formula & space group & case & method & remark & result \\
\hline
amorphous Al₂O₃ film surface with an areal OH density of 7.2/nm² & - & reaction W(CO)6 → W(CO)5* + CO, 1.11 nm² cell & ωB97M-V//r2SCAN+rVV10 & r2SCAN+rVV10 missed its lab check on barriers; one patch of a glass that a learned potential made; other bonds change too; the slab has a lower form & saddle-point energy relative to the isolated reactants 0.58 eV \\
baddeleyite-type hafnium oxide & - & point defect Cᵢ, in its lowest form at each charge & DFT (r2SCAN) & the supercell may bias an open shell's anisotropy; not checked against measurements & lowest diagonal component of the elastic dipole tensor in its principal axes, for charge state +1 and a Fermi level at the valence band edge (positive if it swells the crystal) 1.3 eV; median eigenvalue of P_ij for q = +1 and E_F = E_v (positive = lattice expansion) 6.3 eV; most positive principal value of the elastic dipole tensor for charge state +1, Fermi level pinned at the VBM (positive for an expansive defect) 11.2 eV \\
InRuSc₂ & P4/mmm, #123 & (001) top surface, current in that plane and perpendicular to [100], single crystal with fully diffuse surfaces & r2SCAN + a Boltzmann size-effect model & not checked against measurements; its bulk resistivity comes from a calculation that missed its lab check & ρ_film (5 nm, 295 K) 27.4 micro-ohm cm; ρ_film (10 nm, 295 K) 23.2 micro-ohm cm; ρ_film (20 nm, 295 K) 20.7 micro-ohm cm \\
antiparallel bilayer of MoSe2 on WSe2 midway between AbA BaB and AbA CbC stacking & - & sites lettered from the bottom, anions in capitals, strained to a common lattice, in an applied vertical field D/ε0, positive upward, atoms held fixed & DFT (LDA) & not checked against measurements & energy relative to AbA BaB stacking at 2 V/nm 32.74 meV per unit cell \\
SiHF⁺ formation from gas-phase SiH₂F (e⁻ + SiH₂F → SiHF⁺ + H + 2e⁻) & - & - & B2GP-PLYP-D3(BJ)//ωB97X-D3(BJ) & not checked against measurements & thermochemical threshold E_th(0 K) 11.80 eV \\
uncovered (0001) face of ruthenium & - & O atom (bonded to C and Si) of intact adsorbed Si(OEt)4, coverage 0.99 per nm² & r2SCAN on r2SCAN+rVV10 geometries & the hole is probably overscreened in this small cell; a charge-transfer final state, so the main line may lie higher & Q_Bader of O (final state, incl. core-hole charge) -0.81 e; Bader electrons gained by the adsorbate upon core-hole creation (overestimates the charge transfer) 0.54 \\
an isolated pair of neutral Ca and Mn atoms & - & lowest electronic state found, spin-unrestricted & scalar-relativistic PBE0 & unlike r2SCAN's & N_α − N_β at R = 1.4 Å 3 \\
tetragonal (P42/nmc) Hf0.5Zr0.5O2 with Ge on 3.12% of the cation sites & - & stress-free, one quasi-random Zr16Hf15GeO64 cell & DFT-PBEsol & the same calculation in r2SCAN+rVV10 missed its lab check; functionals disagree widely & mean strain-clamped static permittivity, electronic plus ionic 51.3; lowest principal static κ at fixed strain 20.1; second-largest principal static permittivity at constant strain 66.4; maximum principal static dielectric constant, strain-clamped 67.6 \\